DFT results

An N atom (in C6H18HfN3; bonded to 2 C and Hf; one of 3 alike) of the adsorbed product of the step Hf(NMe2)4 → Hf(NMe2)3* + NMe2* on clean InAs(110) surface (adsorbed at an areal density of 0.64/nm²) was studied in r2SCAN ΔSCF on r2SCAN+rVV10 geometries (remark: not checked against measurements; the product may have lower forms), where its N 1s binding energy shift relative to N bonded to 2 C and one Hf in gas-phase TDMAH equals -0.12 eV, its initial-state contribution to ΔCEBE(N 1s) w.r.t. N bonded to 2 C and Hf in an isolated Hf(NMe2)4 molecule equals 1.27 eV and its final-state (FS) term of the N 1s CLS vs. N coordinated by 2 C and Hf in a free TDMAH molecule equals -1.39 eV.

Within PBEsol ΔSCF on r2SCAN+rVV10 geometries, an N atom (in C9H17HfN2O3; bonded to 2 C and Hf; accepting an H bond from O; one of 2 alike) of the adsorbed product of the step O-Hf(C5H5)(NMe2)2* + O3 → O-Hf(NMe2)2(C5H5O3)* (earlier: HfCp(NMe2)3 binds at O-H and loses NMe2 as HNMe2) on (101)-oriented α-cristobalite SiO2 with a single-silanol surface concentration of 4.9 × 10¹⁴ cm⁻² (adsorbed at an areal density of 0.61/nm²) (remark: not checked against measurements; the product may have lower forms) is found to have a nitrogen 1s core-electron binding-energy shift relative to N bonded to 2 C and Hf in gaseous HfCp(NMe2)3, averaged over 3 such atoms of 0.59 eV.